Computed values

| compound | symmetry | case | theory | remark | lowest zone-center optical phonon frequency (negative if imaginary) [cm^-1] |
|---|---|---|---|---|---|
| MgCdO2 | P4/nmm | - | SevenNet-l3i5 (machine-learned potential) | - | 75.64 |
| Pb4Ga4GeS12 | No. 114 | under biaxial strain of +3.6% in the (001) plane, other dimensions fixed | r2SCAN | - | 24.06 |
| BaZnHgGa2 | No. 44 | - | PBEsol | - | 56.08 |
| AuAg2Se2 | No. 12 | - | PET-OMat-S (machine-learned potential) | doubtful: it relaxed to a cell whose proportions differ from the given one's by over 8% | 19.89 |